Computed values

formula	space group	theory	result
C2CsN7O6	P-1	r2SCAN meta-GGA	O 2p PDOS per atom integrated over occupied states 4.3; occupied O 2p band centre relative to the VBM -3.77 eV
Ba2Pd5Ga3	Ibam	r2SCAN meta-GGA	Ga 4p PDOS per atom integrated over occupied states 2.1; normalized first moment of the occupied Ga 4p projected density of states about E_F -2.78 eV
ordered FeTe0.75Se0.25	P1	r2SCAN+rVV10	Se 4p PDOS per atom integrated over occupied states 4.7; occupied Se 4p band centre relative to the VBM -3.67 eV
C15 Al2Sc	Fd-3m	r2SCAN meta-GGA	Sc 3d PDOS per atom integrated over occupied states 1.9; normalized first moment of the occupied Sc 3d projected density of states about E_F -1.42 eV; Al 3p PDOS per atom integrated over occupied states 2.4; normalized first moment of the occupied Al 3p projected density of states about E_F -3.41 eV
FeNi3	Pnma	r2SCAN meta-GGA	Fe 3d PDOS per atom integrated over occupied states 6.6; normalized first moment of the occupied Fe 3d projected density of states about E_F -3.36 eV; Ni 3d PDOS per atom integrated over occupied states 8.8; normalized first moment of the occupied Ni 3d projected density of states about E_F -2.37 eV
Ga4Sc3Y2	P21/c	r2SCAN meta-GGA	Y 4d PDOS per atom integrated over occupied states 2.0; normalized first moment of the occupied Y 4d projected density of states about E_F -1.59 eV; Sc 3d PDOS per atom integrated over occupied states 1.7; normalized first moment of the occupied Sc 3d projected density of states about E_F -1.27 eV; Ga 4s PDOS per atom integrated over occupied states 1.2; normalized first moment of the occupied Ga 4s projected density of states about E_F -6.16 eV
C7H4N2O2	P212121	r2SCAN+rVV10	N 2p PDOS per atom integrated over occupied states 2.5; occupied N 2p band centre relative to the VBM -5.04 eV
ordered Ba0.5Ca0.5	P4/nmm	r2SCAN meta-GGA	Ba 5p PDOS per atom integrated over occupied states 6.0; normalized first moment of the occupied Ba 5p projected density of states about E_F -14.60 eV
AuTaTe5	Cmcm	r2SCAN+rVV10	Au 5d PDOS per atom integrated over occupied states 9.5; normalized first moment of the occupied Au 5d projected density of states about E_F -5.35 eV; Ta 5d PDOS per atom integrated over occupied states 4.0; normalized first moment of the occupied Ta 5d projected density of states about E_F -3.08 eV; Te 5s PDOS per atom integrated over occupied states 1.9; normalized first moment of the occupied Te 5s projected density of states about E_F -11.62 eV
Li4NbO6Rh	C2	r2SCAN meta-GGA	Rh 4d PDOS per atom integrated over occupied states 7.3; occupied Rh 4d band centre relative to the VBM -2.41 eV; Nb 4d PDOS per atom integrated over occupied states 2.6; occupied Nb 4d band centre relative to the VBM -5.02 eV; O 2p PDOS per atom integrated over occupied states 5.0; occupied O 2p band centre relative to the VBM -3.56 eV
LaRhAs	P63/mmc	r2SCAN meta-GGA	As 4s PDOS per atom integrated over occupied states 1.5; normalized first moment of the occupied As 4s projected density of states about E_F -11.09 eV; As 4p PDOS per atom integrated over occupied states 3.7; normalized first moment of the occupied As 4p projected density of states about E_F -3.24 eV
K4O5Ru	C2	r2SCAN meta-GGA	K 3p PDOS per atom integrated over occupied states 5.9; occupied K 3p band centre relative to the VBM -13.31 eV; Ru 4d PDOS per atom integrated over occupied states 5.4; occupied Ru 4d band centre relative to the VBM -5.03 eV; O 2p PDOS per atom integrated over occupied states 5.0; occupied O 2p band centre relative to the VBM -2.68 eV
Ba2Zn3Al4Sn	P-4m2	r2SCAN meta-GGA	Sn 5s PDOS per atom integrated over occupied states 1.3; normalized first moment of the occupied Sn 5s projected density of states about E_F -7.81 eV; Sn 5p PDOS per atom integrated over occupied states 3.1; normalized first moment of the occupied Sn 5p projected density of states about E_F -3.28 eV
BiCl2F6Np	Pmmn	r2SCAN+rVV10	Np 5f PDOS per atom integrated over occupied states 3.5; occupied Np 5f band centre relative to the VBM -1.89 eV; Cl 3p PDOS per atom integrated over occupied states 5.4; occupied Cl 3p band centre relative to the VBM -0.82 eV; F 2p PDOS per atom integrated over occupied states 5.4; occupied F 2p band centre relative to the VBM -3.87 eV
CGe2La4	Cmce	r2SCAN meta-GGA	La 5d PDOS per atom integrated over occupied states 1.9; La 4f PDOS per atom integrated over occupied states 0.2; normalized first moment of the occupied La 4f projected density of states about E_F -1.14 eV; Ge 4s PDOS per atom integrated over occupied states 1.4; normalized first moment of the occupied Ge 4s projected density of states about E_F -7.47 eV; Ge 4p PDOS per atom integrated over occupied states 3.1
CGeTaTi	P63mc	r2SCAN meta-GGA	Ge 4p PDOS per atom integrated over occupied states 2.8; normalized first moment of the occupied Ge 4p projected density of states about E_F -3.66 eV; C 2p PDOS per atom integrated over occupied states 3.3; normalized first moment of the occupied C 2p projected density of states about E_F -4.56 eV